DFT results

[PBEsol] YSeF (Pnma): enthalpy of formation = -2.9 eV/atom
[AM05] YScV2O8 (I-4): volume per atom = 11 Å³ per atom
[PBEsol+DMFT] Ni2SnPbO6 (R3): largest local d moment surviving at long times in the paramagnet = 1.870 μB, highest instantaneous on-site magnetic moment of the d electrons = 1.910 μB
[HSE06] Lu2ZrN3 (P-3m1): volume per atom = 13 Å³ per atom
[HSE06] ilmenite-type NaNbO3: lowest zone-center optical phonon frequency (negative if imaginary) = 162.8 cm-1
[HSE06] Li2NaTa3O9 (P-3m1): calculated E_g^dir = 3.922 eV
[r2SCAN] LiAlS2O8 (C2/m): density ρ = 2.903 g/cm³, mean distance to the closest neighbouring atom = 1.539 angstrom, lattice constant a = 7.753 angstrom, unit-cell edge length b = 5.064 angstrom, lattice constant c = 6.599 angstrom, angle between the a and c axes of the conventional cell = 93.56 degrees
[LDA] Sc3GaN (Pm-3m): density of states within about 0.4 eV of the Fermi energy = 0.411 states/eV per atom